Calculated properties

We ran LDA on a 180°-twisted heterobilayer of MgCl$_2$ atop SnS$_2$ sliding from the stacking sequence AbC AcB to AbC BaC (sites lettered from the bottom, anions in capitals, strained to a common lattice) (remark: not checked against measurements) and found that its peak interlayer shear stress (out of AbC AcB stacking) is 242 MPa.